Computed values

Task: estimate the LDA result for Pb₂HfSnO₆ (I4mm, #107).
Answer: CBM effective mass 0.32 m_e

Q: What does PBEsol give for InGaAl₂Sb₄ (Pmm2, #25)?
A: The CBM effective mass is 0.12 m_e.

Task: estimate the PBEsol result for Pb₂Mg₂S₃Se (P3m1, #156).
Answer: CBM effective mass 0.63 m_e

Task: estimate the PBE result for alpha-quartz silicon(IV) oxide (-1% (0001) biaxial strain).
Answer: CBM effective mass 0.71 m_e
In experiments on SiO2 (amorphous), the electron mass is 0.5 m_e (film, tunnelling effective mass, thermally grown thin oxide, Fowler-Nordheim tunnelling).

Task: estimate the r2SCAN result for InAl5N6 (P3m1).
Answer: CBM effective mass 0.43 m_e

Q: What does PBEsol give for BaSrHfZrO₆ (P4/nmm, #129) (+1.5% shear, axes [001] and [110])?
A: The CBM effective mass is 0.47 m_e.

Q: What does r²SCAN+D3(BJ) give for Mo₄SSe₇ (Pm, #6) (+2% strain along [100], no Poisson relaxation)?
A: The CBM effective mass is 0.72 m_e.

Q: What does LDA give for GaAlPAs (P3m1, #156) (-1% (0001) biaxial strain)?
A: The CBM effective mass is 0.31 m_e.

Task: estimate the PBEsol result for an atomically thin sheet of SnYSbTe₄.
Answer: CBM effective mass 0.22 m_e

Q: What does PBE+U give for CaF2 (P42/mnm)?
A: The CBM effective mass is 0.60 m_e.

Q: What does r²SCAN+rVV10 give for Sn₈SSe₄Te₃ (Pm, #6) (remark: doubtful)?
A: The CBM effective mass is 0.19 m_e.

Task: estimate the revPBE result for AgAuY₂O₄ (P6̄m2, #187).
Answer: CBM effective mass 0.74 m_e

Task: estimate the optB88-vdW result for Ba₂ZrSnO₆ (P4/mmm, #123) (at the lattice parameters of Pb₂ZrSnO₆).
Answer: CBM effective mass 0.31 m_e

Task: estimate the RPBE result for Ti₂N₂O (Cmc2₁, #36).
Answer: CBM effective mass 0.96 m_e

Task: estimate the LDA result for Mo₄SeTe₇ (Pm, #6) (remark: doubtful).
Answer: CBM effective mass 0.54 m_e

Task: estimate the PBE result for cadmium(II) telluride (-2.4% strain applied along the [110] axis).
Answer: CBM effective mass 0.06 m_e
Experimentally, unstrained CdTe (zincblende, F-43m) has an electron mass of 0.11 m_e (300 K).